Compound & Space group & Case & experiment & Theory & Remark & Result \\
\hline
SnPtS2Se2 & Pm & - & - & MACE-MPA-0+D3(BJ) (machine-learned potential) & - & VRH shear modulus G 22.89 GPa; E$_{Hill}$ 58.51 GPa; Poisson's ratio (Voigt–Reuss–Hill average) 0.278 \\
AlCl₃ & C2/m, No. 12 & 2D form, 3 ML & - & DFT (LDA) & - & electron affinity (EA) 2.4 eV \\
GeSe$_{6}$Sn$_{2}$ & P$\bar{3}$1m & sheet, 1L & - & PBE+D3(BJ) & - & calculated bandgap energy 0.5 eV \\
CoCuNi & P3m1 & Mn on the Cu site (Mn$_\text{Cu}$), doped with 25% manganese & - & DFT (PBEsol) & - & a-axis lattice constant 2.479 Å; lattice parameter c 6.082 Å; mean dopant–neighbour distance over the 12 closest atoms 2.495 Å; volume change per atom 0.987 % \\
AgAl$_{3}$ & C2/m & - & - & DFT (r2SCAN) & doubtful & density of electronic states g(E) within roughly 0.4 eV on either side of the Fermi level 0.300 states/eV per atom \\
GeSb$_{2}$SeTe$_{3}$ & - & neutral Te vacancy defect (Vac$_\text{Te}$) (next to 3 Ge and 3 Sb) in a sheet, 28-atom host supercell & - & DFT (PBEsol) & doubtful & electron affinity (EA) 5.4 eV \\
Ag$_{3}$O$_{4}$ & P2$_{1}$/c & (010) face, film 13.8 angstroms in thickness & - & DFT (PBE) & - & WF 6.1 eV \\
AlCu$_{2}$Ti$_{3}$ & Pmmn & (010) face, film 16.7 angstroms in thickness & - & DFT (PBE) & - & WF 3.3 eV \\
θ-Al2Cu & I4/mcm & Li substituting for Cu, 1 in 8 & - & SCAN & - & density of electronic states g(E) within roughly 0.4 eV on either side of the Fermi level 0.332 states/eV per atom \\
NW & P6$_{3}$mc & (11$\bar{2}$0) face, film 4.3 angstroms in thickness & - & DFT (PBEsol) & - & density of electronic states g(E) within roughly 0.2 eV on either side of the Fermi level 0.302 states/eV per atom \\
HfS$_{2}$Se$_{2}$Zr & P$\bar{3}$m1 & Te on the S site (Te$_\text{S}$), 1/8 substitution & - & hybrid DFT (HSE06) & - & calculated max. energy gap near E$_{F}$ 0.760 eV; calculated energy gap between occupied and unoccupied states 0.760 eV \\
α-OSn & P4/nmm & sheet, 2 layers thick & OSn (P4/nmm): electron affinity 3.8 eV (printed film about 4 nm thick, UPS) & PBEsol+D3(BJ) & - & electron affinity (EA) 3.5 eV \\